DFT-PBEsol predicts that YWN3 in Pm has a theoretical Eg (direct) of 0.698 eV. DFT-r2SCAN gives BeLiVO4 in I-4 (biaxial ε∥ = +1.5%, (100) plane) a theoretical Eg (direct) of 4.032 eV.